Simulation summary

Calculations on a vacancy on the Si sublattice in Pt2Si (space group I4/mmm) with RPBE + dilute-defect thermodynamics (remark: not checked against measurements) yield an effective formation energy at low temperature (stoichiometric crystal) of 1.03 eV.
With r2SCAN, we obtain for a Ga atom (bonded to 5 O; to 4 O without the defect; 3.22 Å from the defect) at an O vacancy holding one H (charge +1; as H on metal; the missing O was bonded to 2 Ga and 2 Zn; nearest metals Zn at 1.7 Å, Ga at 1.7 Å, Ga at 2.3 Å, Zn at 2.6 Å and Zn at 3.6 Å) in InGaZnO4 in the amorphous phase (remark: not checked against measurements; a learned potential made the glass; without the cell's charged background, about 0.2 eV higher per unit of positive charge; with the core hole its sign may differ) an initial-state Ga 1s binding-energy shift (relative to its element's mean in the defect-free film) of -0.07 eV and an initial-state Ga 1s binding-energy shift (relative to the same atom without the defect) of -0.13 eV.
Calculations on the reactant complex of the gas-phase reaction Al(CH3CH(CH3)O)(CH3)2 + Si(OH)2(OSiH3)2 → Al(OSi(OH)(OSiH3)2)(CH3CH(CH3)O)(CH3) + CH4 (singlet; second reactant: a molecular model of a geminal silanol; surface modeled: silica) with ωB97X-D3(BJ) yield an entropy at 298 K and 1 bar relative to the separated reactants of -228.3 J/(mol K) and a total Hirshfeld charge on the first reactant's atoms of -0.15 e.
Calculations on neutral Si–O bond hydrolysis in SiF3–OSi(OH)3 (SiO2 cluster model) in water (3 further explicit waters, in pure water, associative path) with DLPNO-CCSD(T)/CBS//B3LYP-D4 plus ωB97M-V/SMD solvation (remark: this method missed its lab check; the change with temperature is unreliable) yield a log10 of the Eyring rate per bond in s⁻¹ (80 °C, in pure water) of 5.0 and a log10 of the Eyring rate per bond in s⁻¹ (160 °C, in pure water) of 4.6.